Simulation summary

We ran r²SCAN on Ca3Pt4Zn7 (C2/m) and found that its width of the hyperbolic range of photon energy is 0.00 eV, its chroma C* is 10, its lightness L* is 85, its redness a* is 1, its yellowness b* is 10 and its least plasma energy over polarisations is 3.25 eV.